Simulation summary

Calculations on In2GaAsP2(010) (Cc) (6.2 Å film) with GGA-PBEsol yield a surface energy of 0.70 J/m2.
Calculations on carbon at the nitrogen position (site 4 of 4) in GeSi2N4 (R3m) (1 in 16) with GGA-PBE yield a substitution energy of 3.49 eV.
With rev-vdW-DF2, we obtain for AgCu(110) (P4/nmm) (7.9 Å film) (remark: doubtful: the k-mesh, or the interpolation on it, may be too coarse) a work function of 4.67 eV.
Calculations on a sheet of Sn2PtS2Se4 (Cm) (2 layers) with GGA-PBE (remark: doubtful) yield an electron affinity of 4.86 eV.
With HSE, we obtain for monoclinic HfO2 a calculated widest gap near the Fermi level of 5.647 eV and a calculated gap between filled and empty levels of 5.647 eV. When it is measured, the band gap is 5.7 eV (monoclinic).
With HSE06@PBE, we obtain for Ruddlesden-Popper Ba2ZrS4(100) (12.3 Å film) a calculated smallest direct gap of 2.083 eV.
Calculations on a 2D sheet of GeBiSbTe4 (R3m) (1 layer) with optB88-vdW (remark: doubtful) yield an ionization energy of 5.52 eV.
Calculations on Cd3ZnSe2Te2(11-20) (P3m1) (8.9 Å film) with GGA-PBE yield a calculated smallest direct gap of 1.513 eV.